DFT results

At the HSE06+D3 level, a 2D form of IrPS<sub>3</sub>Se [No. 12] (1L) shows a computed direct band gap of 2.673 eV.
According to hybrid DFT (HSE06), neutral V<sub>Te</sub> (site 2 of 3) in Pb<sub>3</sub>SeTe<sub>2</sub> [No. 2] (24-atom host supercell) has a computed electronic gap between occupied and empty levels of 0.146 eV.
According to DFT (r2SCAN), the (100) facet of zirconium titanium nitride ZrTiN [No. 31] (t<sub>film</sub> = 6.3 Å) has a γ<sub>surf</sub> of 2.37 J/m^2.
According to DFT (r2SCAN), Nb<sub>Pb</sub> in lead oxide PbO<sub>2</sub> [No. 62] (25% Nb-doped) has a unit-cell edge length a of 8.017 Å, a b-axis length of 3.559 Å, a c-axis lattice parameter of 5.713 Å, an average of the 7 shortest interatomic distances from the doping site of 2.117 Å and a ΔV/V (per-atom volumes) of 1.258 %.
At the DFT (r2SCAN) level, the Co-Al compound Co<sub>5</sub>Al [No. 189] (remark: doubtful) shows a wavenumber of the lowest-lying optical phonon at the Brillouin zone centre (negative if imaginary) of 131.6 cm⁻¹.
At the SOGGA11 level, Ta<sub>Ga</sub> in zinc-blende GaAs [No. 216] (substituted fraction x = 1/16) (remark: doubtful: the moment doesn't fit the electron count, so bands are partly filled on this k-mesh) shows a net magnetic moment of the simulation cell (spin only) of 1.844 μ_B and a maximum spin magnetic moment on a single atom of 0.819 μ_B.
At the hybrid DFT (HSE06) level, S substituting for Cl in LiAgCl2 [I-42d] (1 in 16) shows a substitutional energy of 2.51 eV.
According to r2SCAN+rVV10, neutral V<sub>Co</sub> in CoCNO<sub>2</sub>H<sub>5</sub>Cl<sub>2</sub> [No. 15] (48-atom host supercell) has a net magnetic moment of the simulation cell (spin only) of 11 μ_B and a maximum spin magnetic moment on a single atom of 2.924 μ_B.
According to rSCAN, Cl substituting for O (site 4 of 6) in MgO [P3m1] (1 in 24) has a computed largest energy gap near the Fermi level of 3.997 eV and a computed electronic gap between occupied and empty levels of 0.000 eV. Experimentally, undoped MgO (magnesia, Fm-3m) has a band gap of 7.8 eV.
According to vdW-DF-C09, a 2D form of hafnium zirconium titanium telluride HfZr<sub>2</sub>TiTe<sub>8</sub> [No. 10] (1L) (remark: doubtful) has a D(E) averaged from about 0.2 eV below to about 0.2 eV above E<sub>F</sub> of 0.253 states/eV per atom.
At the hybrid DFT (HSE06) level, Ge<sub>In</sub> in Ba-Au-Zn-In compound BaAuZnIn [No. 160] (substituted fraction x = 1/8) shows a substitutional energy of 0.22 eV.
According to vdW-DF3-opt1, P substituting for As in Rb2SnAs2 [Ibam] (1 in 12) (remark: doubtful: it includes the strain energy of another functional's geometry) has a substitutional energy of 0.12 eV.
According to DFT (PBEsol), Ni substituting for Mn in Mn2CoB2 [Cmmm] (25% Ni) has a D(E) averaged from about 0.4 eV below to about 0.4 eV above E<sub>F</sub> of 0.717 states/eV per atom, an electron spin polarization in an energy window around E<sub>F</sub> of -15.98 %, a net magnetic moment of the simulation cell (spin only) of 8.075 μ_B and a maximum spin magnetic moment on a single atom of 1.868 μ_B.
At the PET-OMAD-S (machine-learned potential) level, the La-Y-Au-Ag compound LaYAu<sub>8</sub>Ag<sub>4</sub> [No. 123] shows a compression modulus of 113 GPa.
At the PET-MAD-S 1.6 (machine-learned potential) level, the (11-20) facet of Ga<sub>5</sub>N<sub>2</sub>P<sub>2</sub>Sb [No. 160] (t<sub>film</sub> = 3.6 Å) shows a γ<sub>surf</sub> of 0.26 J/m^2.
According to PBEsol+DMFT, Ru substituting for Zr (site 1 of 4) in Zr5Te6 [P-3m1] (1 in 15) has a largest long-lived d-shell local moment in the paramagnetic state of 0.163 μ_B and a max. instantaneous d moment of 1.520 μ_B.
According to DFT (r2SCAN), Si substituting for Al in L12 TiAl3 [Pm-3m] (1 in 48) has a substitutional energy of 0.50 eV.
At the HSE12+SOC level, the (100) facet of baryte (BaSO<sub>4</sub>) (t<sub>film</sub> = 13.3 Å) shows a computed VBM–CBM gap of 6.16 eV.
At the LDA+U level, Fe<sub>V</sub> in VLi<sub>3</sub>OF<sub>5</sub> [No. 1] (substituted fraction x = 1/4) shows a net magnetic moment of the simulation cell (spin only) of 7 μ_B and a maximum spin magnetic moment on a single atom of 3.273 μ_B.
At the AM05 level, neutral Sb<sub>In</sub> in nickel indium tin antimonide Ni<sub>6</sub>In<sub>2</sub>SnSb [No. 187] (30-atom host supercell) shows a D(E) averaged from about 0.4 eV below to about 0.4 eV above E<sub>F</sub> of 0.603 states/eV per atom.
According to DFT (r2SCAN), the (010) surface of Ca2Mg3Au2Ga [Cm] (10.9 Å film) has a γ<sub>surf</sub> of 0.94 J/m^2.
According to r2SCAN+SOC, the (110) facet of Sr-Ca-Zn compound Sr<sub>3</sub>CaZn<sub>2</sub> [No. 123] (t<sub>film</sub> = 5.5 Å) (remark: doubtful) has a D(E) averaged from about 0.2 eV below to about 0.2 eV above E<sub>F</sub> of 0.869 states/eV per atom.
At the DFT (r2SCAN) level, Zn<sub>As</sub> in Na<sub>2</sub>KAsI<sub>6</sub> [No. 146] (substituted fraction x = 1/4) shows a unit-cell edge length a of 7.953 Å, a c-axis lattice parameter of 21.78 Å, an average of the 6 shortest interatomic distances from the doping site of 2.863 Å and a ΔV/V (per-atom volumes) of -0.460 %.
At the DFT (r2SCAN) level, the (110) facet of W-Mo compound W<sub>2</sub>Mo<sub>13</sub> [No. 2] (t<sub>film</sub> = 8.4 Å) (remark: doubtful: a label or description may not fit the structure that was computed) shows a D(E) averaged from about 0.2 eV below to about 0.2 eV above E<sub>F</sub> of 0.793 states/eV per atom.